| compound | case | theory | remark | most stable charge state over the full Si bandgap [e] |
|---|---|---|---|---|
| Si-O• defect near the SiO2/Si(001) interface in interface model 3 | 5.4 Å into the amorphous SiO2 from interface 1 | TASK | one site in one model; shallow levels aren't counted | -1 |